Calculated properties

When Pd7GeSb2 (I4/mmm) is calculated with r²SCAN, the bandgap calculated with spin–orbit coupling (SOC) is 0.00 eV. When ordered HfPdAgIn0.5Al0.5 (P-4m2, No. 115) is calculated with r²SCAN, the mean Hf Bader volume is 14.0 Å^3, the mean Pd Bader volume is 21.7 Å^3, the mean Ag Bader volume is 19.7 Å^3, the mean In Bader volume is 18.6 Å^3 and the mean Al Bader volume is 10.8 Å^3. We ran r²SCAN on La2PtCuGe4 (Amm2, No. 38) and found that its N(E_F) is 0.31 per eV per atom. We ran r²SCAN on the 119Sn Mössbauer spectrum of Mg2InSn3 (Cmmm) and found that its ⟨δ⟩ relative to CaSnO3 or SnO2 is 2.58 mm/s. We ran r²SCAN on Ge(TeO3)2 (P2_1/c, No. 14) and found that its elastic stiffness C46 is 8.5 GPa. We ran r²SCAN on BaGeF (R-3m, No. 166) and found that its bulk elastic modulus is 53 GPa. We ran r²SCAN on V2WAl (Ama2) and found that its shortest V–V distance is 2.40 Å, its V–W nearest-neighbor distance is 2.43 Å and its V–Al nearest-neighbor distance is 2.68 Å. We ran HSE on NaCdInBr6 (P312, No. 149) and found that its theoretical bandgap energy is 3.55 eV.